Simulation summary

Task: estimate the OFR2 result for the point defect Hf_Zr in ZrMnP [Pnma, No. 62] (25% Hf doping).
Answer: density of states within about 0.4 eV of the Fermi energy 0.416 states/eV per atom, spin polarization near the Fermi level -21.92 %, total magnetic moment per cell 7.767 μB and maximum local spin moment 2.100 μB

Q: What does DFT-HSE06 give for the (10-10) surface of TaWN [P31m] (9.0 Å film) (remark: doubtful: it includes the strain energy of another functional's geometry)?
A: The surface formation energy is 2.76 J/m^2.